Calculated properties

crystal, symmetry, system, method, remark, result
orthorhombic Hf₂TiO₅, Pbca, -, r²SCAN+U, -, calculated band gap 1.28 eV
Au2SbO3, P-1, -, r²SCAN+rVV10, the magnetic order is undecided, largest atomic moment 0.30 μB; magnetisation 0.01 T; size of the spin polarisation at Fermi level 26 %; lead of parallel spins over the best other order 0.0 meV per magnetic atom
orthorhombic Y₄B, Cmcm, -, r2SCAN, -, volume 27.0 Å³/atom
ScPt2Zn, Fm-3m, (111) surface, r2SCAN, -, work function 4.59 eV
triclinic CoSb₂Te₅, P1, -, r²SCAN+rVV10, -, magnetic moment 0.00 μB/atom
Ga4Ti3O12, P1, no spin, r²SCAN+U, -, formation energy -2.55 eV/atom
Cu3RuO4, P-1, -, r2SCAN, -, largest atomic moment 0.54 μB
rhombohedral Ti₂MoFe₆, R3̄m, (0001) surface, r2SCAN, -, surface energy 2.78 J/m2
tetragonal SrHfS₄, P4₂/mmc, (201) surface, r²SCAN+rVV10, perhaps lowered by a distortion, surface energy 0.39 J/m2
tetragonal Li₄Cu₉AlAs₂Cl₂, P4mm, -, r2SCAN, -, bulk modulus 65 GPa
trigonal Hf₂PNSe, P3̄m1, -, r²SCAN+rVV10, -, formation energy -1.61 eV/atom
rhombohedral Sr₅Ni₂Pd₁₁, R3̄m, "double counting: fixed, bands: r2scan, kelvin: 600", r²SCAN+DMFT at 600 K with a fixed double counting, -, "magnetic ions' share of the states at the poorer edge of the gap by DMFT, taken as 0 if there is no gap or a wide band sets it 0.00 %"